formula & symmetry & functional & result \\
\hline
Ti6GeN & R-3m & DFT-r2SCAN & unscreened Drude plasma energy 2.49 eV; minimum unscreened plasma energy over polarizations 2.17 eV; lowest plasmon energy ħω_pl 17.17 eV; solar absorptance of an opaque sample 44 %; visible light transmittance of a 10 nm film 16 %; width of the energy range where the principal components of Re ε differ in sign 0.00 eV \\
orthorhombic LaVSe3 & Pnma & DFT-r2SCAN & site-averaged V spin moment (incl. induced contributions) 2 μB \\